DFT results

## nickel monoaluminide in Pm-3m, no. 221, in shear on (110) along [001], other stresses relaxed
RPBE results
true shear stress at a shear strain of 1.4%: 1.53 GPa
true shear stress at a shear strain of 3.5%: 3.79 GPa
true shear stress at a shear strain of 7%: 7.37 GPa
true shear stress at a shear strain of 10.5%: 10.4 GPa
true shear stress at a shear strain of 14%: 12.7 GPa
true shear stress at a shear strain of 17.5%: 14.1 GPa

## a shorted capacitor of wurtzite Al0.67Sc0.33N (0001) between RuO2-ended SrRuO3(001) electrodes, 8 cation planes thick, ordered alloy with zigzag chains of the rarer cation, cubic perovskite SrRuO3 strained to fit the film, single domain
PBEsol with a finer k-mesh on r2SCAN+rVV10 geometries results
remark: the same calculation in r2SCAN+rVV10 missed its lab check; the electrode is strained by up to 6.2%; an electrode reconstructed; an interface reacted; a band edge is near the Fermi level in r2SCAN+rVV10, so carriers may spill into the film; includes any change in the interface's bonding
change in the interfacial barrier EC − EF on ferroelectric switching (P away from minus toward the electrode): 1.23 eV

## heavily doped Si (Fd-3m) with As substituting for 1.56% of the host atoms (7.7×10²⁰ cm⁻³), periodic array of neutral dopants, at the undoped r2SCAN lattice, no spin-orbit coupling
TASK on r2SCAN geometries results
remark: not checked against measurements
scattering potential of the dopant for conduction electrons (product of cell volume and r.m.s. matrix element, wave vector change 0.58 Å⁻¹, 0.04 eV from the band edge): 31 eV Å³

## wurtzite GaN in P63mc, Ge on Ga's site next to interstitial H, in its lowest form at each charge
r²SCAN results
remark: the pair may not be bound; not checked against measurements
lowest principal value of the force dipole tensor at defect charge q = +2, Fermi level at the top of the valence band (positive when it dilates the crystal): 7.3 eV
middle principal elastic dipole moment at charge +2, Fermi level at VBM (sign convention: positive expands the crystal): 9.6 eV
largest eigenvalue of the defect force-dipole tensor at charge +2, with the Fermi level at the valence band edge (positive when the defect expands the lattice): 10.1 eV

## amorphous InZnO_x (In/Zn = 1/3), Zn atom (bonded to 4 O; 2.31 Å from the defect) at an O vacancy (charge +2; the missing O was bonded to 1 In and 3 Zn; nearest metals Zn at 2.0 Å, Zn at 2.3 Å, In at 2.6 Å, Zn at 2.7 Å and Zn at 3.3 Å)
HSE06 on r2SCAN geometries results
remark: such values missed their lab check; a learned potential made the glass
⁶⁷Zn C_Q: 41.4 MHz

## a free-standing (110) film of 6 cation layers cut from tetragonal (P42/nmc) HfO2, indexed on a 3.6 × 3.6 × 5.2 Å cell, with 2 HCl taken up on each face per 26 Å² cell
r2SCAN+rVV10 results
remark: not checked against measurements; it may have no barrier to the lower form; sensitive to the arrangement of H; only metastable; the k-mesh can miss a band edge
electron affinity E_vac − EC (bulk EC, avg. of both faces): 3.74 eV

## amorphous In-Ga-Zn oxide (In:Ga:Zn = 1:3:2), O atom (bonded to 2 Ga and 1 Zn; 2.81 Å from the defect) at an O vacancy holding one H (charge +1; as H on metal; the missing O was bonded to 2 Ga and 1 Zn; nearest metals Ga at 2.0 Å, Ga at 2.0 Å, Zn at 2.9 Å, Ga at 3.2 Å and Ga at 3.3 Å)
r²SCAN results
remark: such values missed their lab check; a learned potential made the glass
nuclear quadrupole coupling constant C_Q of ¹⁷O: 5.43 MHz
electric field gradient asymmetry parameter: 0.61

## gaseous GeH3I⁻, doublet, anion of: iodogermane
ωB97X-D3(BJ) results
maximum bond angle θ(H-Ge-I): 145 degrees

## gas-phase reaction GeEt4 + H2O → GeEt3(OH) + C2H6
r2SCAN-D4//PBE0-D3(BJ) results
remark: not checked against measurements; the barrier from the reactants' complex may be much higher
single-step enthalpy barrier at 298 K from separated reactants: 186.9 kJ/mol

## bixbyite diindium trioxide in Ia-3, no. 206, In vacancy next to Ga at the In position (V_In–Ga_In), charge 0, spin 1/2, on the In site with 6 O at a mean 2.19 Å and the In site with 6 O at a mean 2.19 Å, about C1 symmetry, nucleus: Ga with 5 O at 1.88 to 2.12 Å, part of the defect, 3.3 Å from the atom with the most spin
HSE results
remark: the isotropic part lacks core polarization
⁶⁹Ga isotropic hyperfine coupling: -1.52 MHz
dipolar hyperfine coupling T(⁶⁹Ga) (A∥ = A_iso + 2T): 0.30 MHz

## V_O defect in amorphous InGaZnO4 generated with a cooling rate of 3 K/ps, 168-atom sample no. 1
DD-PBE0 + transition-state theory with r2SCAN prefactors results
remark: a learned potential made the glass; not checked against measurements; the highest saddle's energy is only estimated
activation energy of the defect's diffusivity at charge +2, 100 to 400 °C: 1.61 eV
log10 of the pre-exponential factor of the diffusion coefficient in cm²/s, q = +2, from 100 to 400 °C: -0.3

## alpha-aluminum(III) oxide in R-3c, no. 167, Ta at the Al position (Ta_Al), in its lowest form at each charge
DD-r2SCAN results
remark: the supercell may bias an open shell's anisotropy; not checked against measurements
lowest principal value of the force dipole tensor at defect charge q = +1, Fermi level at the top of the valence band (positive when it dilates the crystal): 12.7 eV
middle principal elastic dipole moment at charge +1, Fermi level at VBM (sign convention: positive expands the crystal): 15.9 eV
largest eigenvalue of the defect force-dipole tensor at charge +1, with the Fermi level at the valence band edge (positive when the defect expands the lattice): 20.5 eV

## Si(100)-(2×1), with one F on each dimer atom, etch step (*Ge)(*Si)SiF2 + F(g) → (*Si)SiF3 + *Ge• (F• breaking the Si-Ge back bond, from the Si side; once the site has reacted with 1 F2; Ge in place of one of the site's Si neighbours), 1.18 nm² cell
RPBE//r2SCAN+rVV10 results
remark: not checked against measurements; the path was followed in a higher electronic state
E(product) − E(separated reactants): -3.93 eV

## quartz (silicon(IV) oxide) in P3_221, no. 154, H interstitial next to Mg at the Si position (H_i–Mg_Si), net spin 1 μB at charge -2 and 0 μB at charge -3
HSE results
remark: one charge is never the lowest (negative U); the pair isn't bound at some charges; an unsure charge correction; such values missed their lab check
Franck–Condon relaxation energy in charge state -2 after a vertical transition from charge state -3: 2.95 eV
Franck–Condon relaxation energy in charge state -3 after a vertical transition from charge state -2: 3.17 eV

## surface step Ta(CH3)3Cl2* + Si* ⟶ Ta(CH3)3Cl* + SiCl* on TaSi2(10-12) terminated by Si
harmonic transition-state theory on rev-vdW-DF2 results
remark: this method missed its lab check on barriers; a lower path, on which other bonds change too, may exist
log10 k_fwd (s⁻¹ per site, unit coverages) at 200 °C: -1.9
log10 k_fwd (s⁻¹ per site, unit coverages) at 300 °C: 0.7
log10 k_fwd (s⁻¹ per site, unit coverages) at 400 °C: 2.6
log10 of the reverse rate coefficient in s⁻¹ per surface site at 300 °C, for unit coverages of the reacting species: -2.4

## interstitial C in the coincidence interface between Ta-terminated WC-type TaN(0001) and Si-terminated NiSi2(111), most stable site, one solute atom per 0.88 nm², matched at 7:12 surface cells, rotated by 10.9°, TaN strained by -1% and -1%
r²SCAN results
remark: an idealized interface, with no sites tried inside the TaN
shortest C–Si interatomic distance involving the solute: 1.79 angstrom
shortest C–Ni interatomic distance involving the solute: 1.98 angstrom
shortest C–Ta interatomic distance involving the solute: 2.05 angstrom
net Bader charge of the C solute: -2.00 e
V_Vor(C solute): 10.3 Å^3

## the reaction CH3NH* → CH2NH* + H* on Co/Si-terminated CoSi2(110)
r2SCAN+rVV10//rev-vdW-DF2 results
remark: the same calculation in rev-vdW-DF2 missed its lab check
transition-state energy relative to the adsorbed reactant: 0.87 eV

## gas-phase reaction NbF5(NH3) → NbF5 + NH3
r2SCAN-D4//PBE0-D3(BJ) results
remark: not checked against measurements
ΔH_diss(298 K) of the bond: 113.7 kJ/mol

## the gas-phase ion-pair formation e⁻ + AsH2(OMe) → AsH2⁻ + OCH3⁺ (rearranged) + e⁻
r2SCAN-D4//ωB97X-D3(BJ) results
remark: not checked against measurements
thermochemical threshold at 0 K: 8.87 eV

## clean (0001) surface of cobalt, reaction Ru(EtCp)2 → C14H17Ru* + H* (by C-H scission; Ru(EtCp)2 = bis(ethylcyclopentadienyl)ruthenium) at a full inhibitor layer of aniline (bound by aniline → C6H6N* + ½ H2; 2.0 per nm²), less one molecule per cell,, 1.47 nm² cell
r2SCAN+rVV10 results
remark: an unconfirmed saddle
C–H distance between the reacting atoms in the transition state: 1.57 angstrom
H–Co distance between the reacting atoms in the transition state: 1.52 angstrom
C–Co distance between the reacting atoms in the transition state: 1.95 angstrom

## the reaction Rh(CH2CHCH2)3* + O* → Rh(CH2CHCH2)2(CH2CHCH)* + OH* on Rh(111)
harmonic transition-state theory on rev-vdW-DF2 results
remark: this method missed its lab check on barriers; a lower path, on which other bonds change too, may exist
log10 k_fwd (s⁻¹ per site, unit coverages) at 200 °C: 6.3
log10 k_fwd (s⁻¹ per site, unit coverages) at 300 °C: 7.5
log10 k_fwd (s⁻¹ per site, unit coverages) at 400 °C: 8.4
log10 of the reverse rate coefficient in s⁻¹ per surface site at 300 °C, for unit coverages of the reacting species: -10.7

## W–O bond scission in WO2(OH)-OWO2OH, a molecular model of WO3, via acidic hydrolysis with H3O⁺ in water, 3 further explicit waters, etchant at 1 mol/L, hydrolysis
ωB97M-V/SMD//B3LYP-D4 results
remark: this method missed its lab check; probably too high, as the hydronium must stay beside the bond; the metal has fewer neighbors than in many solids, so may react far more easily than its film; the metal may hold too few waters; ωB97M-V's barriers on metals are below measured ones; forms with a further bridge, which can be much lower, were left out
gas-phase electronic contribution to the activation free energy at 25 °C: 65.9 kJ/mol
continuum solvation contribution to the Gibbs energy of activation at 25 °C: -21.0 kJ/mol
ZPE correction to the activation free energy at 25 °C: 0.5 kJ/mol
thermal enthalpy part of the Gibbs energy barrier at 25 °C: -2.7 kJ/mol
entropy term (-TΔS) of the free energy barrier at 25 °C: 5.0 kJ/mol

## β-trisilicon tetranitride, O at the N position (O_N), charge -2, spin 1/2, on the N site with 3 Si at a mean 1.74 Å, about C1 symmetry, nucleus: Si with 1 O at 1.65 Å and 3 N at 1.75 to 1.82 Å, with the most spin
DD-PBE0 on HSE06 geometries results
remark: this charge is never the stable one
site spin magnetisation (Voronoi-cell integration): 0.264 electrons

## solid Nb(C5Me5)(C7H7) (C7H7 has SMILES C1=CC=C[CH-]C=C1), molecular crystal, space group Pnma, 4 formula units per primitive cell, hypothetical packing copied from the Ta analogue, an ordered model of a disordered crystal
rev-vdW-DF2 results
remark: this method missed its lab check on differences between like compounds; this functional's sublimation energies depend on the pseudopotentials
static-lattice sublimation energy: 112.6 kJ/mol
subl. enthalpy (298 K, ΔE_static − 2RT approximation): 107.7 kJ/mol
intermolecular cohesive energy (molecules fixed in their crystal conformation): 115.1 kJ/mol
conformational energy change from the in-crystal to the relaxed gas-phase geometry: -2.5 kJ/mol